{"compound": "Zr3AlN", "space_group": "Cmcm", "method": "r²SCAN", "resistivity at 300 K of a square wire 8 nm wide in r2SCAN, with any correction for spin-orbit coupling [μΩ cm]": 21.6, "Drude lifetime of the electrons at 300 K [fs]": 11.1, "phonon-limited resistivity at 77 K by Ziman's formula in r2SCAN, with any correction for spin-orbit coupling [μΩ cm]": 3.80, "plasma energy in r2SCAN [eV]": 3.73, "rise of the phonon-limited resistivity with temperature at 300 K in r2SCAN, with any correction for spin-orbit coupling [% per K]": 0.389, "ratio of the highest to the lowest resistivity by direction in r2SCAN, with any correction for spin-orbit coupling": 7.54}
{"compound": "PdS2Cl6", "space_group": "P-1, No. 2", "method": "rev-vdW-DF2", "density [g/cm³]": 2.80, "energy above competing phases [meV/atom]": 2}
{"compound": "PbHfSe3", "space_group": "Pnma, No. 62", "system": "temperature: 600, bands: hse06, carriers: electrons, doping: 19", "method": "r2SCAN's bands fitted to HSE06's (with spin-orbit coupling)", "band gap of the bands used, in HSE06 with spin-orbit coupling [eV]": 1.46}
{"compound": "HgZn3Se4", "space_group": "I-42m, No. 121", "method": "r²SCAN", "shear modulus [GPa]": 25, "Young's modulus [GPa]": 66}